revPBE+D3(BJ) run on In2AlAs3 in Cm, mercury dopant on an aluminum site (Hg_Al), sublattice concentration 1/5 finished: calculated E_LUMO − E_HOMO = 0.000 eV
PBE+D3(BJ) run on CsKSnCl6 in F-43m, (110) surface, 3.7 Å film finished: valence band maximum below the vacuum level = 7.07 eV
PBE+D3(BJ) run on NbSTe in R3m finished: a = 3.467 Å, unit-cell parameter c = 19.08 Å, mass density = 6.336 g/cc, nearest-neighbor distance averaged over all atoms = 2.576 Å, average distance d_avg from Nb to the 6 nearest atoms = 2.633 Å
MS2 run on GaBAsSb in R3m, neutral antimony monovacancy (V_Sb), 28-site supercell finished: M_tot per cell = 1 μ_B, maximum local spin moment = 0.105 μ_B
PBE run on InGa3Al2N6 in Cm finished: E_f = -0.62 eV per atom
r²SCAN run on ZnAl3C3 in R3m (remark: doubtful: it includes the strain energy of another functional's geometry) finished: E_f = 0.05 eV per atom
optB88-vdW run on AgCu2Al3 in C2, (100) face, 4.5 Å thick film (remark: doubtful) finished: density of electronic states g(E) within roughly 0.2 eV on either side of the Fermi level = 0.419 states/eV per atom
HSE06 run on Al2AsBi in R3m, (11-20) surface, 4.2 Å film finished: calculated bandgap energy = 2.14 eV
PBEsol run on CaPbTe2 in R-3m, (11-20) face, 6.8 Å thick film finished: CBM depth below vacuum = 3.75 eV
LDA run on Sb4SeTe5 in C2/m, nanosheet, thickness 1 layer finished: valence band maximum below the vacuum level = 4.97 eV
PBE run on YIrAl in Imma finished: density of electronic states g(E) within roughly 0.4 eV on either side of the Fermi level = 0.623 states/eV per atom
PBE run on Y3NbO7 in Cmcm (remark: doubtful) finished: me* = 1.05 m_0
PET-MAD-S 1.6 (machine-learned potential) run on HfZrS2Te2 in Pm, nanosheet, thickness 1 layer (remark: doubtful: it includes the strain energy of another functional's geometry) finished: E_f = -1.39 eV per atom
PBEsol run on trirutile CoSb2O6, (100) face, 4.7 Å thick film finished: WF = 6.25 eV
SevenNet-l3i5 (machine-learned potential) run on TaWGeSi3 in Amm2 finished: E_f = -0.24 eV per atom
PBE run on Y3TlZnAs2P2 in Cmm2 finished: mass density = 4.402 g/cc, nearest-neighbor distance averaged over all atoms = 2.663 Å, a = 9.134 Å, cell parameter along the b axis = 9.431 Å, unit-cell parameter c = 6.553 Å, average distance d_avg from P to the 4 nearest atoms = 2.658 Å